Calculated properties

When Ge substituting for Al (next to 8 Al, 2 Nb and 2 Ta) in TaNbMoAl9 (Fmm2) (1 in 27) is calculated with PBEsol, the density of states within about 0.4 eV of the Fermi level is 0.381 states/eV per atom.
We ran MS-B86bl on Ru<sub>2</sub>Pd<sub>2</sub>SbAs (P-4m2) and found that its density of states within about 0.4 eV of the Fermi level is 0.550 states/eV per atom and its energy of mixing from RuPdSb and RuPdAs in the F-43m structure is 10.82 meV/atom.
We ran HSEsol on Ca<sub>3</sub>Ni<sub>7</sub>SiGe (R3m) and found that its density of states within about 0.4 eV of the Fermi level is 0.351 states/eV per atom and its energy of mixing from Ca3Ni7Si2 and Ca3Ni7Ge2 in the R-3m structure is 3.072 meV/atom.
We ran HSE06 on V<sub>Ru</sub><sup>0</sup> (14-fold site) in Ru-Co-Ni-Al compound Ru<sub>2</sub>CoNi<sub>2</sub>Al<sub>3</sub> (R3m) (supercell size: 32 atoms) and found that its density of states within about 0.4 eV of the Fermi level is 0.232 states/eV per atom, its spin polarisation near the Fermi level is 10.44 %, its net spin moment of the cell is 12.82 μB and its largest spin moment on one atom is 2.368 μB.
We ran r²SCAN+SOC on Sn<sub>Ga</sub> in Ca-Pt-Pd-Ga compound CaPtPdGa<sub>2</sub> (I-4m2) (1 out of 10) and found that its density of states within about 0.4 eV of the Fermi level is 0.455 states/eV per atom.
When V<sub>Mo</sub><sup>0</sup> in Nb-Mo compound Nb<sub>3</sub>Mo<sub>2</sub> (I4/mmm) (supercell size: 25 atoms) is calculated with SG4, the density of states within about 0.4 eV of the Fermi level is 0.855 states/eV per atom.
When the Y-Co-In compound YCoIn<sub>5</sub> (P4/mmm) is calculated with PBEsol, the density of states within about 0.4 eV of the Fermi level is 0.406 states/eV per atom.
When tin platinum selenide (SnPt<sub>3</sub>Se<sub>8</sub>) (C2/m) is calculated with rVV10 (remark: doubtful: it relaxed to a cell whose proportions differ from the given one's by over 8%), the density of states within about 0.4 eV of the Fermi level is 0.240 states/eV per atom.
We ran r²SCAN on La8SbAs4S3 (R-3m) and found that its density of states within about 0.4 eV of the Fermi level is 0.349 states/eV per atom, its shear modulus (Hill average) is 42.20 GPa, its Young's modulus (Hill average) is 105.7 GPa, its elastic constant C11 is 125.2 GPa, its elastic constant C12 is 37.82 GPa and its elastic constant C13 is 51.20 GPa.
We ran LDA on O<sub>i</sub><sup>0</sup> in titanium tin oxide (Ti<sub>5</sub>Sn<sub>3</sub>O) (P6<sub>3</sub>/mcm) (supercell size: 36 atoms) and found that its density of states within about 0.4 eV of the Fermi level is 0.690 states/eV per atom.
When Fe<sub>Sn</sub> in Ti-Sn compound Ti<sub>5</sub>Sn<sub>3</sub> (P6<sub>3</sub>/mcm) (1 out of 12) is calculated with PBEsol, the density of states within about 0.4 eV of the Fermi level is 0.930 states/eV per atom.
When V<sub>Mo</sub><sup>0</sup> (site 2 of 3) in zirconium titanium molybdenum nitride (Zr<sub>2</sub>TiMo<sub>3</sub>N<sub>6</sub>) (P312) (supercell size: 36 atoms) is calculated with PBEsol, the density of states within about 0.4 eV of the Fermi level is 0.376 states/eV per atom.
We ran r²SCAN on Ba2PtPd3Ga4 (C222) and found that its density of states within about 0.4 eV of the Fermi level is 0.504 states/eV per atom.
We ran LDA on NbW<sub>3</sub>S<sub>5</sub>Te<sub>3</sub> (P3m1) and found that its density of states within about 0.4 eV of the Fermi level is 0.281 states/eV per atom.
We ran LDA on V<sub>In</sub><sup>0</sup> (site 2 of 5) in In<sub>5</sub>GaAs<sub>2</sub>Sb<sub>4</sub> (Pm) (supercell size: 24 atoms) and found that its density of states within about 0.4 eV of the Fermi level is 0.449 states/eV per atom.
When W substituting for Nb (site 1 of 2) in ZrNb2VN4 (Pmm2) (1 in 8) is calculated with HSE06, the density of states within about 0.4 eV of the Fermi level is 0.274 states/eV per atom.
When hafnium molybdenum nitride (HfMoN<sub>2</sub>) (Pnma) is calculated with PBEsol, the density of states within about 0.4 eV of the Fermi level is 0.266 states/eV per atom, the shear modulus (Hill average) is 174.6 GPa, the Young's modulus (Hill average) is 441.8 GPa, the Poisson's ratio (Hill average) is 0.265, the longitudinal speed of sound in a polycrystal is 6.803 km/s and the transverse speed of sound in a polycrystal is 3.847 km/s.
When a neutral Se vacancy (next to 1 Cu and 3 Pd) in Pd5CuSe8 (I-4m2) (28-atom cell) is calculated with PBEsol, the density of states within about 0.4 eV of the Fermi level is 0.486 states/eV per atom.
When La<sub>Ba</sub> (5-fold site) in barium aluminum silicide (Ba<sub>5</sub>Al<sub>5</sub>Si) (P-6m2) (1 out of 15) is calculated with PBEsol, the density of states within about 0.4 eV of the Fermi level is 0.484 states/eV per atom.
We ran rVV10 on As<sub>Te</sub> (site 4 of 4) in tantalum vanadium telluride (TaV<sub>3</sub>Te<sub>8</sub>) (P-6m2) (1 out of 24) and found that its density of states within about 0.4 eV of the Fermi level is 0.658 states/eV per atom, its spin polarisation near the Fermi level is -8.10 % and its largest spin moment on one atom is 1.042 μB.
When B<sub>i</sub><sup>0</sup> in titanium indium nitride (Ti<sub>2</sub>InN) (R3m) (supercell size: 28 atoms) is calculated with PBEsol, the density of states within about 0.4 eV of the Fermi level is 0.521 states/eV per atom.
We ran PBEsol on a neutral Cr vacancy in Sr3Cr2O8 (R-3m) (26-atom cell) and found that its density of states within about 0.4 eV of the Fermi level is 0.496 states/eV per atom, its spin polarisation near the Fermi level is 11.11 %, its net spin moment of the cell is 4.463 μB and its largest spin moment on one atom is 0.885 μB.
When Y<sub>In</sub><sup>0</sup> (site 3 of 3) in Y-Au-In compound Y<sub>2</sub>AuIn<sub>8</sub> (Cmmm) (supercell size: 33 atoms) is calculated with LDA, the density of states within about 0.4 eV of the Fermi level is 0.429 states/eV per atom.
We ran HSEsol on V<sub>Ge</sub><sup>0</sup> (4-fold site) in strontium zinc gallium germanide (Sr<sub>2</sub>ZnGa<sub>4</sub>Ge<sub>3</sub>) (P-4m2) (supercell size: 40 atoms) and found that its density of states within about 0.4 eV of the Fermi level is 0.247 states/eV per atom.